Computed values

Within r²SCAN, Be diffusing along the Rh(111)/TiN(111) CSL interface (Ti termination) (matched at 16:13 surface cells, rotated by 13.9°, TiN strained by -0.4% and -0.4%) (remark: this method missed its lab check; an idealized interface; metastable, as the host can rebuild around the defect) is found to have a migration barrier of the pair of substitutional Be and a vacancy on Rh sites (along [-101]) of 1.43 eV and a migration barrier of the pair of substitutional Be and a vacancy on Rh sites (along [1-21]) of 1.43 eV.